compound, space group, system, theory, remark, result
monoclinic MnFeSi2, No. 4, "neutral silicon-on-iron antisite, vs. pure elements, 32 atoms/cell", SevenNet-l3i5 (machine-learned potential), -, ΔEf 1.0 eV
hexagonal Zr2Co12Si7, No. 174, "antimony-on-silicon substitution (site 1 of 3), on 1 of 14 sublattice sites", AM05, doubtful, total magnetic moment per cell 0.461 μB; highest spin magnetic moment among all atomic sites 0.040 μB